Simulation summary

Q: What does r²SCAN ΔSCF give for an In atom (neighbours O at 2.06, 2.08, 2.10, 2.19 and 2.20 Å; nearest metal Ga at 3.24 Å; 2.18 Å from the defect) at an O vacancy (charge +2; the missing O was bonded to 4 In; nearest metals In at 2.2 Å, In at 2.4 Å, In at 2.7 Å, In at 2.7 Å and In at 3.3 Å) in amorphous In-Ga-O with In:Ga = 3:1 (remark: not checked against measurements; a learned potential made the glass; includes a lasting rearrangement of the glass; without the cell's charged background, about 0.2 eV higher per unit of positive charge)?
A: The In 3d chemical shift in binding energy, referenced to the average of all In sites in the defect-free film is 0.41 eV.

Task: estimate the LAK ΔSCF on r²SCAN geometries result for an In atom (with a share of the trapped electrons; neighbours O at 2.09, 2.14, 2.17 and 2.31 Å; nearest metal In at 2.83 Å; 2.7 Å from the defect) at interstitial H (charge -1; as a hydroxyl; nearest metals Zn at 2.4 Å, In at 2.6 Å, In at 2.7 Å, Zn at 2.8 Å and In at 2.9 Å) in amorphous In-Zn oxide (In:Zn = 2:1) (remark: not checked against measurements; a learned potential made the glass; it may ionize in a larger cell; metals trap two of the electrons, and in HSE06 such forms are almost never as stable as charge +1; includes a lasting rearrangement of the glass; without the cell's charged background, about 0.2 eV higher per unit of positive charge).
Answer: In 3d chemical shift in binding energy, referenced to the average of all In sites in the defect-free film -0.39 eV